Simulation summary

Compound; System; Method; Length of the new Ga-As bond in the product [Å]; Length of the new C-As bond in the product [Å]
clean InAs(001)-β2(2×4); reaction Ga(C2H5)3(g) → Ga(C2H5)2* + C2H5* (dissociative adsorption) at the two atoms of one dimer (bare As and bare As), the dimer is a top one, 2.96 nm² cell; r2SCAN+rVV10; 2.50; 1.99